Computed values

DFT (PBE) predicts that Sr2CuTeO6 (space group I4/m) has a net spin moment of 0.10 μB/atom.